Formula; System; Theory; Remark; Thermodynamic threshold energy at 0 K [eV]
the gas-phase ion-pair formation e⁻ + ZnCl2(PMe3) → ZnCl2⁻ + PMe3⁺ + e⁻; -; B2GP-PLYP-D3(BJ)//ωB97X-D3(BJ); not checked against measurements; 7.70
gas-phase dissociative ionization e⁻ + SnCl2(NMe2) → SnCl2⁺ + NMe2 + 2 e⁻; -; PBE0-D3(BJ)//ωB97X-D3(BJ); not checked against measurements; 10.90
gas-phase ion-pair formation e⁻ + PhOMe → C7H7O⁺ (SMILES [CH2]Oc1ccccc1) + H⁻ + e⁻; parent molecule: anisole; ωB97M-V//ωB97X-D3(BJ); not checked against measurements; 10.22
the gas-phase dissociative electron attachment e⁻ + MoBr(CO) → Mo(CO) + Br⁻; -; ωB97M-V//ωB97X-D3(BJ); not checked against measurements; 1.00
gas-phase dissociative electron attachment e⁻ + TeHEt → TeEt + H⁻; -; ωB97M-V//ωB97X-D3(BJ); not checked against measurements; 1.92
the gas-phase dissociative ionization e⁻ + WOS2 → WS2⁺ + O + 2 e⁻; -; CCSD(T)//ωB97X-D3(BJ); "not checked against measurements; some of this molecule's thresholds have a large triples correction"; 14.51
gas-phase electron-impact dissociative ionization e + MoF3Cl3 → MoF3Cl2⁺ + Cl + 2e; -; B2GP-PLYP-D3(BJ)//ωB97X-D3(BJ); not checked against measurements; 11.19
gas-phase dissociative ionization e⁻ + GaEt2 → GaEt⁺ + C2H5 + 2 e⁻; -; CCSD(T)//ωB97X-D3(BJ); not checked against measurements; 8.70
the gas-phase dissociative ionization e⁻ + FeCpEt(CO) → FeEt(CO) + Cp⁺ + 2 e⁻; -; r²SCAN-D4//ωB97X-D3(BJ); "not checked against measurements; a ground state's spin is unsure"; 11.76
gas-phase ion-pair formation e⁻ + TiF4(py) → TiF4⁻ + pyridine⁺ + e⁻; py: pyridine; B2GP-PLYP-D3(BJ)//ωB97X-D3(BJ); not checked against measurements; 8.40
gas-phase dissociative ionization e⁻ + n-C3F7OCH3 → CF3CF2CF2OCH2 + H⁺ + 2 e⁻; parent molecule: heptafluoropropyl methyl ether; r²SCAN-D4//ωB97X-D3(BJ); -; 17.67
gas-phase ion-pair formation e⁻ + Hacac → CH3C(CH)OH⁻ + CH3CO⁺ + e⁻; parent molecule: acetylacetone (enol); r²SCAN-D4//ωB97X-D3(BJ); not checked against measurements; 10.70
gas-phase dissociative ionization e⁻ + OsMe → Os + CH3⁺ + 2 e⁻; -; r²SCAN-D4//ωB97X-D3(BJ); not checked against measurements; 12.85
gas-phase dissociative ionization e⁻ + Zn(MeCp)2 → Zn(MeCp)⁺ + MeCp + 2 e⁻; -; PBE0-D3(BJ)//ωB97X-D3(BJ); not checked against measurements; 9.83
gas-phase ion-pair formation e⁻ + SiMe3(OAc) → SiMe2(OAc)⁺ + CH3⁻ + e⁻; -; B2GP-PLYP-D3(BJ)//ωB97X-D3(BJ); not checked against measurements; 9.19
gas-phase electron-impact dissociative ionization RhH(CO)2 + e⁻ → H⁺ + Rh(CO)2 + 2e⁻; -; B2GP-PLYP-D3(BJ)//ωB97X-D3(BJ); not checked against measurements; 16.41